Calculated properties

Q: What does r2SCAN meta-GGA give for V2U2CuRbO12 in P2_1/c?
A: The theoretical bandgap energy is 1.60 eV.

Q: What does r2SCAN meta-GGA give for Al3CuO6 in R3?
A: The magnetization M is 0.20 Bohr magnetons per atom.

Q: What does r2SCAN meta-GGA give for AlZr2Si in Amm2?
A: The ρ is 5.25 g/cm³, the decomposition energy ΔEd (compound minus competing phases) is 25 meV/atom, the E_coh is 5.69 eV per atom and the N(EF) is 0.48 per eV per atom.

Q: What does r2SCAN meta-GGA give for the (110) facet of Lu5Se6S2 in P4_332?
A: The electron work function is 5.44 eV.

Q: What does r2SCAN meta-GGA give for neutral V_K in PtK3O4 in I4/mmm (K-rich chemical potentials)?
A: The E_form is 3.61 eV.

Task: estimate the r²SCAN+rVV10 result for AgYCa2AsBr5 in R-3m.
Answer: magnetization M 0.00 Bohr magnetons per atom

Task: estimate the r2SCAN meta-GGA result for Y12MgCo35B24 in Cmmm.
Answer: theoretical bandgap energy 0.00 eV

Task: estimate the r2SCAN meta-GGA result for MnTa35N18 in Cm.
Answer: ρ 15.41 g/cm³, decomposition energy ΔEd (compound minus competing phases) 17 meV/atom, E_coh 7.82 eV per atom and N(EF) 0.32 per eV per atom

Task: estimate the r²SCAN+rVV10 result for Bi2Rb in P6_3/mmc.
Answer: volume per atom 36.5 Å^3/atom

Q: What does r²SCAN+rVV10 give for Li2BeGaAlS5 in C2?
A: The G-modulus is 30 GPa and the elastic modulus is 77 GPa.

Q: What does r²SCAN+U+rVV10 give for In2Cd2Se5 in R3m?
A: The volume per atom is 27.6 Å^3/atom.

Q: What does derived from HSE06, and from the study of doping limits (r²SCAN, against HSE06's band edges) give for kappa-Ga2O3 in Pna21?
A: The doping-limit window width is 3.14 eV.

Q: What does r²SCAN+rVV10 give for Sr7Pb2B2N4 in P4/nmm?
A: The magnetization M is 0.00 Bohr magnetons per atom.

Q: What does r2SCAN meta-GGA give for YRbCs2H6 in Fm-3m?
A: The G-modulus is 11 GPa and the elastic modulus is 26 GPa.

Task: estimate the r²SCAN+rVV10 result for neutral V_Te in MoW2Te6 in Cm (Te-rich chemical potentials).
Answer: E_form 2.78 eV

Task: estimate the r²SCAN+rVV10 result for CsCuTe in Cmcm.
Answer: magnetization M 0.00 Bohr magnetons per atom